Calculated properties

With r2SCAN+rVV10, we obtain for the barium yttrium telluride Ba$_{2}$YTe$_{3}$ [C2/m] an average Bader charge of Ba of 1.30 e, an average Bader charge of Y of 1.80 e and an average Bader charge of Te of -1.46 e. With r2SCAN meta-GGA, we obtain for CaHf(PO4)2 [Pnma] an average Bader charge of Ca of 1.67 e, an average Bader charge of Hf of 2.85 e, an average Bader charge of P of 3.90 e and an average Bader charge of O of -1.54 e. Calculations on the platinum scandium sulfide PtSc$_{6}$S$_{4}$ [Cmcm] with r2SCAN meta-GGA yield an average Bader charge of Pt of -2.82 e, an average Bader charge of Sc of 1.55 e and an average Bader charge of S of -1.62 e. With r2SCAN meta-GGA, we obtain for RhPdZn2 [Fm-3m] an average Bader charge of Rh of -0.50 e, an average Bader charge of Pd of -0.45 e and an average Bader charge of Zn of 0.48 e. Calculations on the francium ruthenium fluoride FrRuF$_{6}$ [R$\bar{3}$m] with r2SCAN meta-GGA yield an average Bader charge of Fr of 0.99 e, an average Bader charge of Ru of 2.54 e and an average Bader charge of F of -0.59 e. Calculations on the zinc vanadium oxide Zn$_{2}$VO$_{4}$ [P4$_{1}$22] with r2SCAN+U yield an average Bader charge of Zn of 1.36 e, an average Bader charge of V of 2.22 e and an average Bader charge of O of -1.23 e. With r2SCAN meta-GGA, we obtain for G-phase Ni$_{16}$Zr$_{6}$Si$_{7}$ an average Bader charge of Zr of 1.54 e, an average Bader charge of Ni of -0.58 e and an average Bader charge of Si of 0.02 e. With r2SCAN meta-GGA, we obtain for SrB$_{2}$S$_{4}$ [I4/m] an average Bader charge of Sr of 1.63 e, an average Bader charge of B of 1.64 e and an average Bader charge of S of -1.23 e. Calculations on ordered Ba$_{0.5}$Sr$_{0.5}$Ga [P4/mmm] with r2SCAN meta-GGA yield an average Bader charge of Ba of 1.12 e, an average Bader charge of Sr of 1.26 e and an average Bader charge of Ga of -1.19 e. Calculations on VMnP$_{2}$O$_{7}$ [C2] with r2SCAN+U yield an average Bader charge of Mn of 1.61 e, an average Bader charge of V of 1.60 e, an average Bader charge of P of 3.90 e and an average Bader charge of O of -1.57 e. Calculations on KY(SeO3)2 [Pnma] with r2SCAN meta-GGA yield an average Bader charge of K of 0.88 e, an average Bader charge of Y of 2.33 e, an average Bader charge of Se of 2.07 e and an average Bader charge of O of -1.22 e. Calculations on Cu3Zn4Ga [Pmma] with r2SCAN meta-GGA yield an average Bader charge of Cu of -0.15 e, an average Bader charge of Zn of 0.12 e and an average Bader charge of Ga of -0.02 e. With r2SCAN+rVV10, we obtain for Pa$_{2}$O$_{3}$Br$_{4}$ [C2/m] an average Bader charge of Pa of 2.82 e, an average Bader charge of O of -1.13 e and an average Bader charge of Br of -0.57 e. Calculations on Rb$_{2}$CsOCl [Amm2] with r2SCAN+rVV10 yield an average Bader charge of Cs of 0.76 e, an average Bader charge of Rb of 0.80 e, an average Bader charge of O of -1.50 e and an average Bader charge of Cl of -0.86 e. With r2SCAN+U, we obtain for BaNi$_{3}$C$_{4}$O$_{12}$ [R32] an average Bader charge of Ba of 1.65 e, an average Bader charge of Ni of 1.45 e, an average Bader charge of C of 2.36 e and an average Bader charge of O of -1.29 e. Calculations on the titanium molybdenum gallium carbide TiMo$_{2}$GaC$_{2}$ [P6$_{3}$/mmc] with r2SCAN meta-GGA yield an average Bader charge of Ti of 1.76 e, an average Bader charge of Mo of 0.85 e, an average Bader charge of Ga of -0.24 e and an average Bader charge of C of -1.61 e.